Calculated properties

* gaseous SiF2(NiPr2), name: (diisopropylamido)difluorosilicon: binary-encounter-Bethe (BEB) theory on Hartree-Fock orbitals with an ωB97M-V threshold (remark: not checked against measurements) total electron-impact ionization cross section at 8 eV 0.0200 Å², total electron-impact ionization cross section at 10 eV 0.239 Å², total electron-impact ionization cross section at 12 eV 0.588 Å², total electron-impact ionization cross section at 15 eV 1.71 Å², total electron-impact ionization cross section at 20 eV 5.68 Å², total electron-impact ionization cross section at 30 eV 12.7 Å²
* gaseous HfCl(OEt), name: chloro(ethoxo)hafnium: binary-encounter-Bethe (BEB) theory on Hartree-Fock orbitals with an ωB97M-V threshold (remark: not checked against measurements; Hartree-Fock's electronic state may differ from DFT's; the spin-orbit correction may lower a closed shell slightly too much) total electron-impact ionization cross section at 8 eV 0.230 Å², total electron-impact ionization cross section at 10 eV 1.02 Å², total electron-impact ionization cross section at 12 eV 1.69 Å², total electron-impact ionization cross section at 15 eV 3.31 Å², total electron-impact ionization cross section at 20 eV 6.46 Å², total electron-impact ionization cross section at 30 eV 10.7 Å²
* gaseous BEt2, name: diethylboron: binary-encounter-Bethe (BEB) theory on Hartree-Fock orbitals with an ωB97M-V threshold (remark: not checked against measurements) total electron-impact ionization cross section at 8 eV 0.192 Å², total electron-impact ionization cross section at 10 eV 0.554 Å², total electron-impact ionization cross section at 12 eV 0.860 Å², total electron-impact ionization cross section at 15 eV 1.91 Å², total electron-impact ionization cross section at 20 eV 4.86 Å², total electron-impact ionization cross section at 30 eV 9.19 Å²
* gaseous Hf(NMe2)2(OEt), name: bis(dimethylamido)(ethoxo)hafnium: binary-encounter-Bethe (BEB) theory on Hartree-Fock orbitals with an ωB97M-V threshold (remark: not checked against measurements; Hartree-Fock's electronic state may differ from DFT's) total electron-impact ionization cross section at 8 eV 0.759 Å², total electron-impact ionization cross section at 10 eV 1.52 Å², total electron-impact ionization cross section at 12 eV 2.57 Å², total electron-impact ionization cross section at 15 eV 4.83 Å², total electron-impact ionization cross section at 20 eV 10.3 Å², total electron-impact ionization cross section at 30 eV 18.5 Å²
* gaseous SiMe2Ph, name: dimethyl(phenyl)silicon: binary-encounter-Bethe (BEB) theory on Hartree-Fock orbitals with an ωB97M-V threshold (remark: not checked against measurements) total electron-impact ionization cross section at 8 eV 0.294 Å², total electron-impact ionization cross section at 10 eV 0.813 Å², total electron-impact ionization cross section at 12 eV 1.81 Å², total electron-impact ionization cross section at 15 eV 3.84 Å², total electron-impact ionization cross section at 20 eV 8.48 Å², total electron-impact ionization cross section at 30 eV 15.2 Å²
* gaseous Rh(Me-amd)(C2H4), name: (N,N'-dimethylacetamidinato)(ethylene)rhodium: binary-encounter-Bethe (BEB) theory on Hartree-Fock orbitals with an ωB97M-V threshold (remark: not checked against measurements; Hartree-Fock's electronic state may differ from DFT's) total electron-impact ionization cross section at 8 eV 0.277 Å², total electron-impact ionization cross section at 10 eV 0.949 Å², total electron-impact ionization cross section at 12 eV 2.15 Å², total electron-impact ionization cross section at 15 eV 4.58 Å², total electron-impact ionization cross section at 20 eV 9.76 Å², total electron-impact ionization cross section at 30 eV 17.6 Å²
* gaseous MoCp2(OH), name: bis(cyclopentadienyl)(hydroxo)molybdenum: binary-encounter-Bethe (BEB) theory on Hartree-Fock orbitals with an ωB97M-V threshold (remark: not checked against measurements; Hartree-Fock's electronic state may differ from DFT's) total electron-impact ionization cross section at 8 eV 0.474 Å², total electron-impact ionization cross section at 10 eV 1.34 Å², total electron-impact ionization cross section at 12 eV 3.05 Å², total electron-impact ionization cross section at 15 eV 5.77 Å², total electron-impact ionization cross section at 20 eV 11.4 Å², total electron-impact ionization cross section at 30 eV 19.9 Å²
* gaseous Y(MeCp), name: (methylcyclopentadienyl)yttrium: binary-encounter-Bethe (BEB) theory on Hartree-Fock orbitals with an ωB97M-V threshold (remark: not checked against measurements; Hartree-Fock's electronic state may differ from DFT's; a ground state's spin is unsure) total electron-impact ionization cross section at 8 eV 2.70 Å², total electron-impact ionization cross section at 10 eV 4.51 Å², total electron-impact ionization cross section at 12 eV 6.28 Å², total electron-impact ionization cross section at 15 eV 8.29 Å², total electron-impact ionization cross section at 20 eV 11.7 Å², total electron-impact ionization cross section at 30 eV 16.1 Å²